Simulation summary

[r2SCAN-D4//PBE0-D3(BJ)] gas-phase reaction RuF3 → RuF2 + F (remark: not checked against measurements; spin-orbit coupling is treated only roughly): ΔH_298K of reaction = 343.7 kJ mol⁻¹
[r2SCAN + harmonic transition-state theory] an N dangling bond (backed by two Ga and one Al) near the interface of Si3N4 on the polar faces of Al0.25Ga0.75N, 0.9 Å into the Al0.25Ga0.75N from interface 2, the N face, (000-1), of Al0.25Ga0.75N against Si3N4, total charge 0, reaction: N• + H2 → N-H + H (remark: one path at one site in one model; the released atom ends up bonded, not free; only H's modes are counted; no tunnelling; not checked against measurements): k_H/k_D for the forward reaction at 125 °C = 2.8, k_H/k_D for the forward reaction at 400 °C = 2.2, reverse H/D kinetic isotope effect at 125 °C = 4.3, reverse H/D kinetic isotope effect at 400 °C = 2.3
[r2SCAN+rVV10] fluorinated monoclinic ZrO2(-111), with 18.0 F per nm², etch step HBr(g) → Br (on 1 Zr) + H (on 1 O) (HBr splitting its H-Br bond, starting over Zr and O), 1.33 nm² cell (remark: the surface is metastable, as it has a lower form; charges from the smooth valence density): combined Bader charge at the saddle point of the atoms originally in the gas phase = 0.13 e
[ωB97M-V//ωB97X-D3(BJ)] splitting of a free SiClBr₂ molecule into neutral SiBr₂ and Cl fragments (remark: not checked against measurements): bond dissociation energy at 0 K = 2.75 eV